Formula & Symmetry & System & Functional & Remark & Result \\
\hline
F$_{3}$Sn & #225 & (001) facet, 4.3 Å thick film & r²SCAN & - & valence band maximum below the vacuum level 8.36 eV \\
Se$_{7}$Ta$_{2}$TeW$_{2}$ & #6 & V$_\text{W}^{×}$ (next to 4 Se and 2 Te), relative to the pure elements, supercell of 24 atoms & optB88-vdW & doubtful: it includes the strain energy of another functional's geometry & ΔE$_{f}$ 2.10 eV \\
Co$_{12}$P$_{7}$Sc$_{2}$ & #174 & V$_\text{Sc}^{×}$ (12-fold site), 42-atom host supercell & GGA-PBEsol & - & total magnetic moment per cell 6.905 Bohr magnetons; highest spin magnetic moment among all atomic sites 0.638 Bohr magnetons \\
spinel MgO$_{4}$V$_{2}$ & - & Ca$_\text{V}$, 25% Ca doping & LDA & not the ground state & DOS within ~0.4 eV of E$_{F}$ 0.581 states/eV per atom; degree of spin polarisation around E$_{F}$ 78.73 %; total magnetic moment per cell 4.945 Bohr magnetons; highest spin magnetic moment among all atomic sites 1.214 Bohr magnetons \\
LaPdPt$_{4}$ & #191 & - & PET-OMat-S (machine-learned potential) & - & C$_{44}$ 68.99 GPa; highest Γ-point phonon frequency of the simulation cell 236.1 1/cm; Poisson's ratio from the Hill-averaged bulk and shear moduli 0.309; longitudinal sound velocity v$_{l}$ (polycrystalline) 4.161 km s⁻¹; isotropic aggregate V$_{S}$ 2.187 km s⁻¹; θ$_{D}$ from the mean sound velocity 273.4 K \\
AlAsGaSb & #26 & (010) facet, 21.6 Å thick film & GGA-PBEsol & - & specific surface energy 0.50 J m-2 \\
Zn2Pt3Si & R-3m & - & rev-vdW-DF2 & - & calculated band gap 0.00 eV \\
Hf3Sn2S2Se8 & P-3m1 & neutral Se vacancy (site 4 of 4), 45-atom cell, from the pure elements & r2SCAN+D3(BJ) & - & ΔE$_{f}$ 4.04 eV \\
GeYZr & #129 & (100) facet, 8.3 Å thick film & vdW-DF-cx & doubtful: it includes the strain energy of another functional's geometry & specific surface energy 1.80 J m-2 \\
Co$_{2}$Ga$_{3}$Ni & #123 & (110) facet, 5.9 Å thick film & HSE & - & calculated band gap 0.00 eV \\
Ruddlesden–Popper F$_{4}$K$_{2}$Ni & - & (001) facet, 6.5 Å thick film & sX-LDA & not the ground state & EA 0.77 eV \\
Mo$_{3}$Nb$_{3}$PbSi & #146 & - & GGA-PBEsol & - & cell volume per atom 16.5 Å³/atom \\
AgCu2GaS4 & Pmn21 & neutral Ag-on-Ga antisite, 32-atom cell, from the pure elements & HSE & doubtful: it includes the strain energy of another functional's geometry & ΔE$_{f}$ 3.31 eV \\
SeTeY$_{2}$ & #194 & Te$_\text{Se}^{×}$, relative to the pure elements, supercell of 32 atoms & LDA & doubtful: it includes the strain energy of another functional's geometry & ΔE$_{f}$ 0.87 eV \\
InN$_{6}$Sc$_{3}$Y$_{2}$ & #5 & C$_\text{N}$ (site 1 of 3), on 1 of 18 sublattice sites & r²SCAN & - & unit-cell parameter a 5.741 angstrom; unit-cell edge length b 9.918 angstrom; cell length c 5.712 angstrom; average distance from the dopant site to its 6 nearest neighbors 2.353 angstrom; volume change per atom 0.674 % \\
wurtzite-stannite CdCu$_{2}$Se$_{4}$Si & - & - & GGA-PBEsol & - & calculated largest gap near E$_{F}$ 0.383 eV; calculated E$_{LUMO}$ − E$_{HOMO}$ 0.383 eV \\
HfTaC2 & P4/nmm & (100) surface, 9.6 Å film & r²SCAN & - & specific surface energy 3.58 J m-2 \\
SmRh2B2C & I4/mmm & - & r²SCAN & - & cell volume per atom 12.5 Å³/atom \\
KN$_{3}$ & #166 & - & GGA-PBEsol & - & C$_{13}$ 17.42 GPa; C$_{33}$ 52.30 GPa; C$_{44}$ 2.27 GPa; Poisson's ratio from the Hill-averaged bulk and shear moduli 0.395; longitudinal sound velocity v$_{l}$ (polycrystalline) 3.807 km s⁻¹; isotropic aggregate V$_{S}$ 1.588 km s⁻¹ \\
AsHRb$_{2}$Zn & #11 & Ga$_\text{Zn}$, on 1 of 6 sublattice sites & MACE-MPA-0 (machine-learned potential) & - & substitution energy 0.25 eV \\
IrP2 & P21/c & (010) surface, 11.6 Å film & r2SCAN+D3(BJ)-ATM & - & EA 5.09 eV \\
Mg7Pd2Ag & P3m1 & - & GGA-PBEsol & without LO-TO splitting & maximum zone-center phonon frequency (no LO-TO splitting) 326 1/cm \\
In$_{2}$N$_{4}$SSeTi$_{8}$ & #44 & - & HSE & doubtful: it includes the strain energy of another functional's geometry & alloy formation enthalpy from the P-6m2 parent compounds Ti$_{4}$InN$_{2}$S and Ti$_{4}$InN$_{2}$Se 5.598 meV per atom \\
Fe$_{5}$Si$_{3}$ & #193 & Al$_\text{Fe}$ (15-fold site), on 1 of 20 sublattice sites & GGA-PBEsol & - & substitution energy 0.03 eV \\